Computed values

With HSE06, we obtain for complex of one oxygen vacancy and 2 fluorine atoms near the a-SiO2/a-InGaZnO4 interface (within non-crystalline SiO2, 5.6 Å from interface no. 1) (remark: one site in one model; not checked against measurements) a binding energy (positive if bound) relative to 2 separate atoms of interstitial F 3.8 Å into the amorphous SiO2 (Fermi level at mid-gap of amorphous InGaZnO4) of 2.71 eV and a binding energy (positive if bound) relative to 2 separate atoms of interstitial F 3.8 Å into the amorphous SiO2 (Fermi level at the CBM of amorphous InGaZnO4) of 2.58 eV.
With TASK, we obtain for an O vacancy near the interface of Al2O3 on GaN(0001) (4.7 Å into the amorphous Al2O3 from interface 2, the N face, (000-1), of GaN against Al2O3, at a site bonded to 3 Al) (remark: one site in one model; shallow levels aren't counted; includes a wider rearrangement of the stack; a lower structure may be missing) a stable charge with the Fermi level at the VBM of GaN of 2 e and a stable charge with the Fermi level at the CBM of GaN of 0.00 e.
With transition-state theory on ωB97M-V//r²SCAN+rVV10, we obtain for the reaction O-H* + TiCl4 → O-TiCl3* + HCl on amorphous TiO2 with 4.1 OH/nm² (10 Pa gas pressure, 1.46 nm² cell) (remark: r2SCAN+rVV10 missed its lab check on sticking probabilities; a higher saddle may lie on the way; one patch of a glass that a learned potential made; the adsorbed molecule has a nearly broken bond) a Arrhenius activation energy of the reaction from the adsorbed state (250 °C) of 0.47 eV and a log10 of the rate constant of the reaction from the adsorbed state in s⁻¹ (250 °C) of 8.6.
With HSE06, we obtain for Re on Si's site in α-Si3N4 (P31c) (on the 6c site with 4 N neighbours at a mean 1.74 Å) (remark: spin-orbit coupling matters here, and is left out; less sure for a partly filled d or f shell; the host's gap may be too narrow) a transition level above valence band (+2/+1) of 0.53 eV, a transition level below conduction band (+2/+1) of 5.60 eV, a transition level above valence band (+1/0) of 2.41 eV, a transition level below conduction band (+1/0) of 3.72 eV, a transition level above valence band (0/-1) of 3.60 eV and a transition level below conduction band (0/-1) of 2.53 eV.